Calculated properties

Within HSE06, F_C in beta-silicon carbide (3C polytype, charge +2, spin 1/2, about C3v symmetry, nucleus: C with 4 Si at 1.88 to 1.89 Å, 6.56 Å from the atom with the most spin, mean of 3 alike) (remark: probably depends on the cell's size) is found to have a smallest-magnitude principal component of the carbon-13 HFC tensor of 10.3 MHz, an intermediate-magnitude principal value of the ¹³C hyperfine tensor of 10.3 MHz, a ¹³C hyperfine principal value Azz (largest in magnitude) of 10.4 MHz and a core-polarization contribution to the ¹³C isotropic hyperfine coupling constant of 0.28 MHz.